{"compound": "the gas-phase dissociative electron attachment e⁻ + TaF5(NCMe) → TaF4(NCMe)⁻ + F", "system": "NCMe: acetonitrile", "method": "r2SCAN-D4//ωB97X-D3(BJ)", "remark": "not checked against measurements", "0 K thermochemical threshold energy [eV]": 4.26}
{"compound": "gaseous [MoBr5]2", "method": "r2SCAN-D4//PBE0-D3(BJ)", "remark": "a ground state's spin is unsure", "E_BS(M_S = 0) − E(S = 1) [kJ/mol]": 0.7}
{"compound": "monoclinic HfO2", "system": "Br at the O position, lowest formation energy configuration for each q", "method": "HSE06", "remark": "the supercell may bias an open shell's anisotropy; not checked against measurements", "thermodynamic transition level ε(+1/0) relative to the valence band maximum at a hydrostatic volumetric strain of -1.5% [eV]": 5.280, "thermodynamic transition level ε(+1/0) relative to the valence band maximum at a hydrostatic volumetric strain of +1.5% [eV]": 5.210, "thermodynamic transition level ε(+1/0) relative to the valence band maximum under -2% biaxial strain in the (001) plane [eV]": 5.289, "thermodynamic transition level ε(+1/0) relative to the valence band maximum under +2% biaxial strain in the (001) plane [eV]": 5.219, "(+1/0) charge transition level above the VBM at -1% strain under uniaxial stress along [100] [eV]": 5.288, "(+1/0) charge transition level above the VBM at +1% strain under uniaxial stress along [100] [eV]": 5.187}
{"compound": "CH3C(CH2)OH* → CH3C(CH)OH* + H* on Ir(111)", "method": "RPBE//rev-vdW-DF2", "activation energy from the adsorbed reactant [eV]": 0.59, "saddle-point energy with respect to the gaseous reactant [eV]": 0.29}
{"compound": "NiAs-type PbPt", "method": "HSE06", "remark": "not checked against measurements", "ρ₀λ product along a (constant mean free path approximation) [×10⁻¹⁶ Ω m²]": 8.57, "ρ₀λ product along c (constant mean free path approximation) [×10⁻¹⁶ Ω m²]": 18.7, "ρλ averaged over directions at constant λ [×10⁻¹⁶ Ω m²]": 10.5}
{"compound": "(0001) surface of β-Si3N4 covered by 6.0 NH2 and 6.0 NH per nm²", "system": "reaction N-H* + N-Hf(NMe2)3* → (N)2Hf(NMe2)2* + HNMe2 (later ligand exchange; following N-H* + Hf(NMe2)4 → N-Hf(NMe2)3* + HNMe2; the grafted Hf is bonded to one NH and one NH2 of the surface), slab model with a 1.50 nm² lateral cell", "method": "r2SCAN+rVV10", "remark": "this method missed its lab check on barriers", "E_a [eV]": 0.65, "reverse barrier from the adsorbed products [eV]": 0.66, "overall barrier height, largest energy difference between any state and a later, higher one, counting desorption [eV]": 0.79}
{"compound": "gaseous benzotriazole", "system": "C atom (bonded to H and 2 C; C-C 1.38 to 1.40 Å), gas phase, single molecule", "method": "r2SCAN on r2SCAN+rVV10 geometries", "ground-state partial charge on C from Bader analysis [e]": 0.10, "Bader charge of C with the core hole (hole charge included) [e]": -1.25}
{"compound": "hydrogenated a-C containing 36 atom % H (C96H54 supercell)", "system": "reaction C=C + HF → C(F)-CH of one molecule with one C=C bond, at one 1.35 Å bond picked as typical, with the attacked C bonded to 3 C, and the double bond's other C to 1 H and 2 C at angles of 120° and 124° to the bond", "method": "transition-state theory on r2SCAN+rVV10", "remark": "not checked against measurements; the glass is a bond-switching model; no tunnelling or back reaction", "log10 of the frequency factor in s⁻¹ at 900 °C, zero-point term included": 12.0}